Calculated properties

[DFT-PBEsol] RuLaBa₂O₆ (space group P-1): magnetic moment = 0.30 μB/atom
[DFT-r2SCAN] PbAu₂Sb (space group P4/mmm): volume = 24.3 Å³/atom